Calculated properties

Within r2SCAN, Ta at the (11-21)[1-100] symmetric tilt grain boundary in hcp Ru (most stable site, one solute atom per 0.84 nm²) is found to have a shortest Ta-Ru distance from the solute of 2.59 Å, a Bader partial charge of the Ta impurity atom of 1.40 e and a Voronoi atomic volume of segregated Ta of 14.3 Å3.